Pd impurity at the Σ7 (321)[-111] symmetric tilt grain boundary of face-centered cubic Cu, A = 0.96 nm² per solute by r²SCAN (remark: not checked against measurements) → energy change on moving the solute from a substitutional site in bulk Cu to the free-surface site where cleavage leaves it -0.12 eV
interfacial Pb in the Cu(111)/Si3N4(0001) coincidence interface (beta polymorph of Si3N4), one solute atom per 0.50 nm², with Si3N4 strained -0.3% and -0.3% to fit a 9:1 surface-cell match at 0° rotation by r²SCAN (remark: not checked against measurements; an idealized interface, with no sites tried inside the Si3N4; the conductor would break within itself first; the fracture surfaces are metastable) → free-surface segregation energy of a solute from a substitutional site in bulk Cu to the Cu fracture surface (negative if bound) -2.63 eV
Zr at the Cu(111)/Al-terminated wurtzite AlN(0001) coincidence interface, one solute atom per 0.72 nm², with AlN strained -2.2% and -2.2% to fit a 13:9 surface-cell match at 13.9° rotation by r²SCAN (remark: not checked against measurements; an idealized interface, with no sites tried inside the AlN; the conductor would break within itself first) → free-surface segregation energy of a solute from a substitutional site in bulk Cu to the Cu fracture surface (negative if bound) -0.37 eV